Computed values

r2SCAN predicts that Ga$_2$AsSe (P4/mmm, tetragonal) has a net magnetic moment of 0.00 μB per atom.

r2SCAN gives Sc$_3$AsTe$_2$ (C2/m, monoclinic) a net magnetic moment of 0.00 μB per atom.

r2SCAN predicts that TbMgPd (P$\bar{6}$2m, hexagonal) (remark: 4f moments left out) has a net magnetic moment of 0.00 μB per atom.

HSE06 predicts that MgHg$_2$CdTe$_4$ (I$\bar{4}$2m, tetragonal) has a net magnetic moment of 0.00 μB per atom.